Simulation summary

[rev-vdW-DF2] KNiRhCl₆ [P3̄1m, No. 162]: energy of formation = -0.99 eV/atom
[r2SCAN+rVV10] NTe [P6̄m2, No. 187]: density = 7.883 g/cm³, mean distance to the nearest neighbour = 2.495 Å, lattice constant a = 3.212 Å, lattice constant c = 3.339 Å, shortest distance from Te to another atom = 2.495 Å